Calculated properties

With r2SCAN + Kubo-Greenwood on PBEsol geometries, we obtain for amorphous solid Ni45Al30N25 (quenched from the melt, FM start, no thermal vibrations) (remark: the same calculation in PBEsol missed its lab check on glasses; the true value may be far higher, owing to localization; its elements have begun to separate, so it may depend on the cell's size; this functional tends to overestimate metals' moments; a learned potential made the glass) a residual resistivity of one spin channel alone (spin parallel to the starting moments) of 660 μΩ cm and a residual resistivity of one spin channel alone (spin antiparallel to the starting moments) of 640 μΩ cm. Calculations on a Ga dangling bond (backed by three N) with added Cl near the interface of SiO2 on the polar faces of GaN (0.6 Å into the GaN from interface 1, the Ga face, (0001), of GaN against SiO2) with DFT-HSE06 (remark: one site in one model; one charge is only metastable; a lower structure may be missing; the passivant doesn't stay bonded at the defect; the defect moves or rebonds away from this site; this method missed its lab check) yield a transition level above valence band of GaN (0/-1) of 3.53 eV. With PBEsol ΔSCF on r2SCAN geometries, we obtain for a zinc-on-gallium substitution adjacent to a silicon-on-gallium substitution in CuAu-I ordered InGaAs2 [P-4m2] (In and Ga in alternate (001) planes (the real alloy is mostly random), charge 0, atom: As with 1 Si at 2.37 Å, 1 Zn at 2.53 Å and 2 In at 2.64 Å, 2.4 Å from the defect) (remark: such values missed their lab check; one k-point can split like atoms by about 0.3 eV) a core-level As 3d binding-energy shift (relative to the perfect crystal) of 0.07 eV. With r2SCAN+rVV10, we obtain for a 5-atom Co cluster on bare IrO2(110) (lowest form found, unreacted with the surface) (remark: this method missed its lab check; may include a change of the surface itself; rests on an intact structure that is metastable against reacting with the surface; the thin slab distorts) an energy to split into adsorbed clusters of 3 and 2 atoms of 0.44 eV. With HSE06 on r2SCAN geometries, we obtain for an O atom (bonded to 4 In; 3.32 Å from the defect) at interstitial H (charge -1; as a hydroxyl; nearest metals In at 2.5 Å, In at 2.6 Å, In at 2.8 Å, In at 2.8 Å and In at 3.0 Å) in In2O3 with an amorphous structure (remark: such values missed their lab check; a learned potential made the glass; it may ionize in a larger cell; metals trap two of the electrons, and in HSE06 such forms are almost never as stable as charge +1; includes a lasting rearrangement of the glass) a quadrupole coupling C_Q of ¹⁷O of -1.89 MHz. Calculations on an O atom (bonded to 4 Zn; 3.16 Å from the defect) at an O vacancy holding one H (charge -1; as H on metal; the missing O was bonded to 4 Zn; nearest metals Zn at 1.8 Å, Zn at 1.8 Å, Zn at 2.0 Å, Zn at 2.2 Å and Ga at 3.1 Å) in amorphous GaZnO_x (Ga/Zn = 1/2) with DFT-r2SCAN (remark: such values missed their lab check; a learned potential made the glass; it may ionize in a larger cell; metals trap two of the electrons, and in HSE06 such forms are almost never as stable as charge +1) yield a quadrupole coupling C_Q of ¹⁷O of -2.55 MHz and a field-gradient asymmetry η of 0.16. Calculations on a C atom (bonded to H and 2 C, and to Cu of the surface) of intact adsorbed hexafluoroacetylacetone (enol) on pristine Cu(100) (adsorbed at an areal density of 0.99/nm²) with r2SCAN on r2SCAN+rVV10 geometries yield a Bader charge of C (ground state) of -0.13 e, a Bader charge of C (with the core hole, counting its charge) of -1.23 e and an adsorbate's gain of Bader electrons with the core hole (which overstates the charge transfer) of 0.73. Calculations on the reaction AlH3(N(CH3)3)* → AlH2(N(CH3)3)* + H* on Al/Co-terminated CoAl(110) precovered with 6.6 CO per nm² (slab cell with a surface area of 0.91 nm²) with harmonic transition-state theory on rev-vdW-DF2 (remark: this method missed its lab check on clean surfaces' barriers; the saddle has no imaginary mode on a rigid slab; may be too fast, as any rise to the separated fragments isn't counted) yield a log10 of the forward rate constant in s⁻¹ (200 °C) of 2.7, a log10 of the forward rate constant in s⁻¹ (300 °C) of 4.5, a log10 of the forward rate constant in s⁻¹ (400 °C) of 5.7 and a log10 of the reaction probability per collision from the gas (300 °C, if the layer doesn't block it) of 0.0. Calculations on a beryllium-on-aluminum substitution in ScAl [Pm-3m] (Δμi ≤ 0 and vacancy E_f ≥ 0 as the only bounds on the rich limits, no limits from other compounds) with RPBE on r2SCAN geometries (remark: not checked against measurements) yield a solution energy (Sc-rich, Be from bulk Be) of -0.13 eV and a solution energy (Al-rich, Be from bulk Be) of 0.73 eV. Calculations on Cu(P(CH3)3)(acac) adsorbed on Al-terminated θ-CuAl2(001) precovered with 15.9 Al per nm² (1.83 nm² cell, acac: acetylacetonate) with RPBE//rev-vdW-DF2 (remark: the same calculation in rev-vdW-DF2 missed its lab check on clean surfaces; an adsorbed state may be short-lived; a bond is so stretched that an adsorbate may be little more than its pieces; the clean surface was searched harder than the layer; it binds differently on the clean surface) yield a change in adsorption energy from the clean surface (positive if weaker) of 1.01 eV. Calculations on interstitial H next to interstitial O in cubic Y2O3 [Ia-3] (charge 0, spin 1/2, about C1 symmetry) with PBEsol on HSE06 geometries (remark: this charge is never the stable one) yield a net spin on all the H atoms of 0.00 electrons, a net spin on all the O atoms of 0.99 electrons and a net spin on all the Y atoms of 0.00 electrons. With r2SCAN+rVV10, we obtain for a single Zr adatom at a close-packed step of Ni(100) (remark: this method missed its lab check on barriers; the adatom is metastable, as it's lower once it enters or rearranges the surface) a hopping barrier on the upper terrace of 0.479 eV, a hopping barrier along the step's foot of 0.284 eV, a barrier for descending the step by a hop, from its upper edge of 1.305 eV, a Ehrlich-Schwoebel barrier by a hop (descent saddle less terrace saddle) of 1.145 eV, a barrier for descending the step by exchange, from its upper edge of 0.553 eV and a Ehrlich-Schwoebel barrier by exchange (descent saddle less terrace saddle) of 0.393 eV. With r2SCAN on r2SCAN+rVV10 geometries, we obtain for the adsorbed product of the step N-H* + SiH(NMe2)3 → N-Si(NMe2)3* + H2 on β-Si3N4(0001) termination carrying 6.0 NH2 + 6.0 NH per nm² (adsorbed at an areal density of 0.67/nm²) (remark: the product may have lower forms) a shift of the vacuum level by the adsorbate (relative to the adsorbate-free surface) of 0.08 eV. With ωB97X-D3(BJ), we obtain for the activated complex of the gas-phase reaction in which SiHCl3 silylates HfF4 to yield Hf(SiCl3)F3 and HF (singlet-state reaction) a Hf-F distance (breaking bond) of 2.23 Å, a Hf-F Mayer bond order (breaking bond) of 0.37, a H-Si distance (breaking bond) of 1.98 Å, a H-Si Mayer bond order (breaking bond) of 0.29, a Hf-Si distance (forming bond) of 2.89 Å and a Hf-Si Mayer bond order (forming bond) of 0.37. With LAK on r2SCAN geometries, we obtain for an In atom (bonded to 6 O; 3.99 Å from the defect) at an O vacancy (charge 0; the missing O was bonded to 3 In and 1 Ga; nearest metals In at 2.0 Å, In at 2.1 Å, In at 2.1 Å, Ga at 2.3 Å and Ga at 4.0 Å) in amorphous In-Ga oxide (In:Ga = 2:1) (remark: such values missed their lab check, which had only other elements; a learned potential made the glass; it may ionize in a larger cell) a quadrupole coupling C_Q of ¹¹⁵In of 200 MHz. With HSE06 on r2SCAN geometries, we obtain for an In atom (bonded to 5 O and 1 H; to 5 O without the defect; 1.89 Å from the defect) at interstitial H (charge -1; as H on metal; nearest metals In at 1.9 Å, In at 1.9 Å, Zn at 2.3 Å, In at 2.7 Å and Ga at 3.3 Å) in amorphous mixed oxide of indium, gallium and zinc in the atomic proportions 3:2:1 (remark: such values missed their lab check, which had only other elements; a learned potential made the glass; usually not the lowest form at this charge) a quadrupole coupling C_Q of ¹¹⁵In of -168 MHz. Calculations on a Ga atom (bonded to 4 O; 3.65 Å from the defect) at an O vacancy holding one H (charge +1; as H on metal; the missing O was bonded to 2 Ga and 1 Zn; nearest metals Ga at 1.8 Å, Zn at 2.0 Å, Ga at 2.8 Å, Ga at 3.5 Å and Ga at 3.6 Å) in amorphous GaZnO_x (Ga/Zn = 1/1) with DFT-r2SCAN (remark: such values missed their lab check; a learned potential made the glass) yield a quadrupole coupling C_Q of ⁷¹Ga of -16.3 MHz and a field-gradient asymmetry η of 0.73. With HSE06 on r2SCAN geometries, we obtain for a Zn atom (bonded to 4 O; 2.88 Å from the defect) at an O vacancy (charge +2; the missing O was bonded to 2 In and 2 Zn; nearest metals In at 2.2 Å, Zn at 2.5 Å, Zn at 2.5 Å, Zn at 2.9 Å and Zn at 3.2 Å) in amorphous In-Ga-Zn oxide (In:Ga:Zn = 5:1:6) (remark: such values missed their lab check; a learned potential made the glass; includes a lasting rearrangement of the glass) a quadrupole coupling C_Q of ⁶⁷Zn of -14.2 MHz. With r2SCAN+rVV10, we obtain for a loss peak (mostly the O-H stretch of weakly hydrogen-bonded OH bonded to Si; the higher in wavenumber of 2 such) in the infrared difference spectrum (after less before, reacting groups only, field normal to the surface, 20 cm-1 line width) of the step O-H* + HfCp2Cl2 → O-Hf(C5H5)2Cl* + HCl on α-cristobalite SiO2(101) with 4.9 single silanols per nm² (1.6 nm² cell) (remark: not checked against measurements; the product may have lower forms) an infrared intensity lost (per cell, as that of one line of the same height) of 10 km/mol. With DD-r2SCAN, we obtain for C on N's site next to Ga on Al's site in wurtzite AlN [P63mc] (in its lowest form at each charge) (remark: not checked against measurements) a lowest principal value of the elastic dipole (positive if it expands the crystal) (charge +1, Fermi level at the valence band top) of 3.3 eV, a middle principal value of the elastic dipole (positive if it expands the crystal) (charge +1, Fermi level at the valence band top) of 9.3 eV and a highest principal value of the elastic dipole (positive if it expands the crystal) (charge +1, Fermi level at the valence band top) of 12.6 eV. With HSE06 + one-dimensional multiphonon theory, we obtain for a germanium-on-cadmium substitution in cadmium(II) telluride (μ_tot(q = +1) = 1 μB, μ_tot(q = 0) = 0 μB) (remark: other routes probably dominate; depends on where the coupling is taken; such values missed their lab check badly, and real capture can be far faster) a direct multiphonon capture cross-section at 300 K (hole capture at charge 0) of 1.4e-20 cm², a direct multiphonon capture cross-section at 150 K (hole capture at charge 0) of 9.7e-23 cm², a direct multiphonon capture cross-section at 450 K (hole capture at charge 0) of 1.2e-19 cm², a direct multiphonon capture coefficient at 300 K (hole capture at charge 0) of 1.8e-13 cm³/s and an activation energy of the capture cross-section near 300 K (hole capture at charge 0) of 0.16 eV. Calculations on an oxygen vacancy near the a-Al2O3/β-Ga2O3(-201) interface (site 3.3 Å inside β-Ga2O3, measured from interface 1, coordinated by 3 Ga) with DFT-HSE06 (remark: one site in one model; a metastable level; this method missed its lab check) yield a vertical level above valence band of β-Ga2O3 (charge +1 to +2) of 1.31 eV, a relaxation energy after the vertical transition (charge +1 to +2) of 1.95 eV and a mass-weighted displacement ΔQ between the charge states (+2/+1) of 10.2 amu^½ Å. With HSE06 on r2SCAN geometries, we obtain for an O atom (bonded to 3 In and 1 Ga; 3.60 Å from the defect) at interstitial H (charge -1; as a hydroxyl; nearest metals Zn at 2.6 Å, In at 2.6 Å, In at 2.9 Å, In at 2.9 Å and In at 3.0 Å) in amorphous mixed oxide of indium, gallium and zinc in the atomic proportions 2:1:2 (remark: such values missed their lab check; a learned potential made the glass; it may ionize in a larger cell; metals trap two of the electrons, and in HSE06 such forms are almost never as stable as charge +1) a quadrupole coupling C_Q of ¹⁷O of 2.07 MHz. Calculations on a Si atom (bonded to 4 Br, and to O and Ir of the surface) of intact adsorbed SiBr4 on Ir(111)-(2×2)-O (θ = 1/4, fcc sites) (adsorbed at an areal density of 0.98/nm²) with RPBE ΔSCF on r2SCAN+rVV10 geometries (remark: not checked against measurements; at best metastable, as a reacted form is lower) yield a core-level Si 2p3/2 binding-energy shift (relative to Si bonded to 4 Br in gaseous SiBr4, after adding the adsorbate-free surface's work function) of -2.56 eV.